Calculations on an O atom (bonded to 4 In; 2.66 Å from the defect) at an O vacancy holding two H (charge +2; as one H on metal and a hydroxyl; the missing O was bonded to 4 In; nearest metals In at 1.9 Å, In at 2.0 Å, In at 2.4 Å, In at 2.6 Å and In at 3.3 Å) in amorphous In-Zn oxide (In:Zn = 2:1) with r2SCAN (remark: such values missed their lab check; a learned potential made the glass; includes a lasting rearrangement of the glass) yield an electric quadrupole coupling constant C_Q of the O-17 nucleus of -2.11 MHz and an EFG asymmetry parameter η of 0.61.